Simulation summary

the gas-phase reaction ZnMe(hmds) → ZnMe + hmds (hmds: bis(trimethylsilyl)amido) was studied in PBE0-D3(BJ), where its Zn-N distance to the leaving ligand in the reactant equals 1.828 Å, its total Wiberg-Mayer bond order to the leaving ligand equals 0.41, its relaxed force constant of the bond that breaks equals 302 N/m, its Bader charge on the leaving ligand in the reactant equals -0.58 e and its electronic dissociation energy to unrelaxed fragments equals 400 kJ/mol. Within rev-vdW-DF2//r2SCAN+rVV10, the etch step CF4(g) → CF2 (on 1 O) + 2 F (each on 1 Al) (CF4 breaking its C-F bond) on clean (0001) facet of α-Al2O3 (in-plane supercell area: 1.37 nm2) (remark: not checked against measurements) is found to have an adsorption energy before reaction (negative if bound) of -0.31 eV and a reaction energy (from the separated reactants to the product) of -2.43 eV. Within HSE06 (relaxed in HSE06), oxygen vacancy in amorphous mixed Ga–Zn oxide, metal ratio Ga:Zn = 2:1 (N = 168 atoms, sample 2, EF − E_CBM = 0, with respect to ½O2) (remark: a learned potential made the glass; not checked against measurements) is found to have a formation energy at the most stable site (charge +2) of 3.42 eV and a formation energy at the most stable site (charge 0) of 2.78 eV. Within RPBE + transition-state theory with r2SCAN vibrations, Al3Ta in I4/mmm (0.2 at.% excess Ta, D022 structure) (remark: the same calculation in r2SCAN missed its lab check on diffusion in compounds; a lower path may exist) is found to have a Arrhenius activation energy at 300 °C of the net-transport (not tracer) diffusivity of Al (in the basal plane) of 2.09 eV, a log10 of the net-transport (not tracer) diffusivity of Al in cm²/s at 100 °C (in the basal plane) of -30.2, a log10 of the net-transport (not tracer) diffusivity of Al in cm²/s at 300 °C (in the basal plane) of -20.4 and a log10 of the net-transport (not tracer) diffusivity of Al in cm²/s at 400 °C (in the basal plane) of -17.7. Within r2SCAN+rVV10 with PBEsol's Born charges and ε∞, TiO2 with a rutile-type crystal structure ((110) film clamped to the lattice of MoO2, space group Imma, the ideal rutile cell's axes a ≤ b, single domain at 0 K and fixed strain) (remark: this method missed its lab check; undoped rutile TiO2 comes out much too soft) is found to have a mean static permittivity of 64.7, a static permittivity normal to the film of 68.8, a static permittivity along a of 53.0, a static permittivity along b of 53.0 and a static permittivity along c of 88.2. A Si-on-Zr antisite (Si(Zr)) in zirconium monosilicide in No. 63 was studied in RPBE + dilute-defect thermodynamics with r2SCAN vibrations (remark: not checked against measurements), where its log10 of the equilibrium concentration per lattice site at 400 °C (stoichiometric crystal) equals -19.5, its log10 of the equilibrium concentration per lattice site at 400 °C (0.2 at.% excess Si) equals -2.7 and its log10 of the equilibrium concentration per lattice site at 400 °C (0.2 at.% excess Zr) equals -45.1. Within PBEsol on HSE06 geometries, the vacancy-Y pair (V(O)–Y(Hf)) in monoclinic hafnia in No. 14 (charge 0, spin 1/2, on the O site with 3 Hf at a mean 2.08 Å, about C1 symmetry, nucleus: Hf with 6 O at 2.04 to 2.23 Å, 3.45 Å from the atom with the most spin) is found to have a net spin on the atom (in its Voronoi cell) of 0.203 electrons. Within rev-vdW-DF2, solid Sr(C5Me5)2(C4H10O) (C4H10O has SMILES CCOCC) (molecular crystal, space group P212121, 4 formula units per primitive cell, an ordered model of a disordered crystal) is found to have a density of 1.235 g/cm³, a shortest lattice constant of 8.352 Å, a middle lattice constant of 15.103 Å and a longest lattice constant of 18.425 Å.